First-principles data

r²SCAN predicts that Mg-site Cd (next to 8 Mg) in Mg₃Ca (Fm-3m) (1 in 24) has a density of states within about 0.4 eV of the Fermi energy of 0.465 states/eV per atom.
PBE+D3 predicts that B substituting for N in Sr2N (R-3m) (8.33% B) has a density of states within about 0.4 eV of the Fermi energy of 0.454 states/eV per atom.
GGA-PBEsol predicts that O-site B in NbO (niobium monoxide) (Pm-3m) (1 in 12) has a density of states within about 0.4 eV of the Fermi energy of 0.337 states/eV per atom.
LDA (VWN) predicts that rock salt hafnium nitride (Fm-3m) has a density of states within about 0.4 eV of the Fermi energy of 0.308 states/eV per atom.
r²SCAN gives a neutral B monovacancy in AlBSb₂ (R3m) (28-atom cell) (remark: doubtful) a density of states within about 0.4 eV of the Fermi energy of 0.162 states/eV per atom.
GGA-PBE predicts that P-site Se (site 5 of 5) in Mo₃WTaP₅ (P3m1) (20% Se) has a density of states within about 0.4 eV of the Fermi energy of 0.490 states/eV per atom.
revPBE gives La substituting for Ba in BaSrSi4 (P2/m) (1 in 4) a density of states within about 0.4 eV of the Fermi energy of 0.330 states/eV per atom.
GGA-PBEsol gives Ag-site Li in Cu₂AgCo (Pmm2) (25% Li) a density of states within about 0.4 eV of the Fermi energy of 0.804 states/eV per atom, a near-EF spin polarization of -58.20 %, a net spin magnetization integrated over the cell of 5.995 Bohr magnetons and a maximum atom-resolved spin moment of 1.511 Bohr magnetons.
WC predicts that Si-site Ga (site 1 of 2) in NbTaSi₂C₄ (P3m1) (1 in 8) has a density of states within about 0.4 eV of the Fermi energy of 0.345 states/eV per atom.
r²SCAN+D3(BJ)+SOC predicts that P-site C (next to 3 Ta and 3 W) in MoWTaP₃ (P3m1) (1 in 12) has a density of states within about 0.4 eV of the Fermi energy of 0.374 states/eV per atom.
LDA gives Ti₂SiGe (C2/m) a density of states within about 0.4 eV of the Fermi energy of 0.657 states/eV per atom.
GGA-PBE gives a sheet of LaTe3 a density of states within about 0.4 eV of the Fermi energy of 0.275 states/eV per atom.
PBE+D3 gives In-site Cd (site 2 of 2) in In₂Cu₃Ag₃ (Pmm2) (25% Cd) a density of states within about 0.4 eV of the Fermi energy of 0.293 states/eV per atom.
GGA-PBEsol predicts that TaScB₄ (Pmmm) (under -1.5% of biaxial strain in the (001) plane ({10-10} on the underlying hexagonal axes)) has a density of states within about 0.4 eV of the Fermi energy of 0.111 states/eV per atom.
GGA-PBEsol predicts that Mg-site Cd in WMg₂B₆ (P6/mmm) (1 in 8) has a density of states within about 0.4 eV of the Fermi energy of 0.227 states/eV per atom.
r²SCAN gives O-site N (site 4 of 5) in WHfO₅ (Pm) (10% N) (remark: doubtful) a density of states within about 0.4 eV of the Fermi energy of 0.197 states/eV per atom.